Computed values

According to r²SCAN, a neutral Ti-on-Ta antisite in TiTaCo3Cu (space group R3m) (24-atom cell) has a mean outward shift of the defect site's first shell of neighbours of -0.003 Å and a largest shift of a host atom of 0.101 Å.

According to r²SCAN, a neutral O vacancy (next to 3 Ga and 1 Zn) in MgZnGa4O8 (magnesium zinc gallium oxide) (space group No. 12) (supercell size: 28 atoms) has a mean outward shift of the defect site's first shell of neighbours of -0.048 Å and a largest shift of a host atom of 0.232 Å.

At the r²SCAN level, a neutral Al-on-In antisite (site 3 of 5) in In5Al3As4Sb4 (space group R3m) (64-atom cell) shows a mean outward shift of the defect site's first shell of neighbours of -0.132 Å and a largest shift of a host atom of 0.164 Å.

According to r²SCAN, a neutral Sr vacancy in BaSrFeO4 (space group Cmcm) (28-atom cell) has a mean outward shift of the defect site's first shell of neighbours of 0.117 Å and a largest shift of a host atom of 0.217 Å.

According to PBEsol, a neutral Bi-on-Au antisite in Cs2AuBi (space group Cmcm) (32-atom cell) has a mean outward shift of the defect site's first shell of neighbours of -0.026 Å and a largest shift of a host atom of 0.878 Å.

According to r²SCAN, a neutral Zn vacancy in LaAgZn2 intermetallic (space group No. 225) (supercell size: 32 atoms) has a mean outward shift of the defect site's first shell of neighbours of -0.033 Å and a largest shift of a host atom of 0.156 Å.

According to HSE06, a neutral S vacancy (site 2 of 3) in CsGaS3 (cesium gallium sulfide) (space group No. 14) (supercell size: 40 atoms) has a mean outward shift of the defect site's first shell of neighbours of -0.551 Å and a largest shift of a host atom of 1.137 Å.

According to r²SCAN, a neutral S vacancy (site 3 of 6) in Mg3Cd2HgS6 (magnesium cadmium mercury sulfide) (space group No. 8) (supercell size: 36 atoms) has a mean outward shift of the defect site's first shell of neighbours of -0.213 Å and a largest shift of a host atom of 0.850 Å.

At the r²SCAN level, a neutral Ta vacancy in TaIrRhZn (space group I-4m2) (32-atom cell) shows a mean outward shift of the defect site's first shell of neighbours of -0.030 Å and a largest shift of a host atom of 0.108 Å.

At the r²SCAN level, a neutral Cu vacancy (site 5 of 5) in Pt2NiAgCu8 (space group P2/m) (24-atom cell) shows a mean outward shift of the defect site's first shell of neighbours of -0.022 Å and a largest shift of a host atom of 0.151 Å.

At the r²SCAN level, a neutral Mo-on-Ti antisite (next to 4 Mo, 1 Ni and 9 Ti) in Ti4MoNi (space group P4/mmm) (24-atom cell) shows a mean outward shift of the defect site's first shell of neighbours of -0.018 Å and a largest shift of a host atom of 0.048 Å.

According to r²SCAN, a neutral Se vacancy (site 1 of 3) in Ag3BiSe4 (silver bismuth selenide) (space group No. 31) (supercell size: 32 atoms) has a mean outward shift of the defect site's first shell of neighbours of 0.216 Å and a largest shift of a host atom of 1.211 Å.